* monoclinic In5AlN6 (space group Cm): HSE06 hybrid DFT theoretical Eg^dir 1.198 eV